First-principles data

[DFT (r2SCAN)] Eu3Pd2P4 [C2/m]: nearest-neighbour spacing d(P–P) = 2.28 Å, minimum Pd–P interatomic distance = 2.35 Å, minimum Eu–P interatomic distance = 3.04 Å
[r2SCAN+rVV10 shifted to the HSE06 gap] CaGeBr4 [C2/m]: photon energy at which the direct absorption coefficient reaches 1 μm⁻¹ = 3.63 eV, calculated absorption onset energy minus bandgap = 0.25 eV, photon energy at which the direct absorption coefficient reaches 10 μm⁻¹ = 4.24 eV, α at 589 nm (direct transitions only) = 0.00 per μm, ideal solar conversion efficiency of a 0.5 micron thick PV cell without phonon-assisted absorption = 0.7 %
[DFT (r2SCAN)] Ac2H2TeSe [P-3m1]: m*_DOS (electrons) = 0.34 m₀, N_C (300 K) = 5e+18 per cm³, energy of the next conduction band above the lowest one = 0.54 eV, effective mass of holes = 2.5 m₀, effective hole mass for density of states calculations = 5.0 m₀, valence band effective density of states N_v at 300 K = 2.8e+20 per cm³
[DFT (r2SCAN)] HfMoCr4 [F-43m]: bulk modulus = 237 GPa
[DFT (r2SCAN)] Sc3Ru3BP2 [P-62m], ruthenium-99 Mössbauer spectra: δ_IS (Ru, rel. to Ru metal) = -0.30 mm/s, Mössbauer quadrupole coupling of ruthenium = 0.41 mm/s, ruthenium electric field gradient (V_zz) = 5.31 ×10²¹ V/m², Ru quadrupolar asymmetry parameter η_Q = 0.70
[r2SCAN+rVV10] K2MnTiS4 [Fddd]: occupation n_3p per K atom = 6.0, centre of gravity of the occupied K 3p states with respect to the top of the valence band = -13.93 eV, occupation n_3d per Mn atom = 5.3, centre of gravity of the occupied Mn 3d states with respect to the top of the valence band = -2.77 eV, occupation n_3d per Ti atom = 2.7, occupation n_3p per S atom = 4.9
[DFT (r2SCAN)] Fr2OsF6 [P-3m1]: unsigned on-site spin magnetic moment (Os, w/ SOC) = 0.94 μB
[DFT (r2SCAN)] PdAuZn6 [C2/m]: elastic constant C11 = 189 GPa, elastic constant C12 = 114 GPa, elastic constant C13 = 68.7 GPa, elastic constant C22 = 164 GPa, elastic constant C23 = 81.2 GPa, elastic constant C33 = 154 GPa
[r2SCAN+rVV10] Cs2NaAs [P63/mmc]: minimum Na–As interatomic distance = 3.14 Å, minimum Cs–Na interatomic distance = 3.70 Å
[DFT (r2SCAN)] Li4MgGe2S7 [Cc]: minimum Ge–S interatomic distance = 2.17 Å, minimum Li–S interatomic distance = 2.38 Å, minimum Mg–S interatomic distance = 2.45 Å
[r2SCAN+U] Li3Fe2RhO6 [C2/m]: average Bader charge of Li = 0.91 e, average Bader charge of Fe = 1.86 e, average Bader charge of Rh = 1.28 e, average Bader charge of O = -1.29 e
[DFT (r2SCAN)] MnV2S4 [C2/m]: valence band effective density of states N_v at 300 K = 2.9e+19 per cm³, spacing between the uppermost valence band and the next one of like spin = 0.41 eV, absolute energy difference between the majority- and minority-spin VBMs = 0.10 eV